Q: What does LDA (VWN) give for PbNa2K2O4 (#12)?
A: The computed smallest direct gap is 1.049 eV.

Task: estimate the HSE06 result for AlGaIn2Sb4 (#160).
Answer: computed smallest direct gap 0.461 eV